Formula; Symmetry; Theory; Density of states within about 0.4 eV of the Fermi energy [states/eV per atom]
Ti2W10Al3Cu; Fmm2; PBEsol; 0.788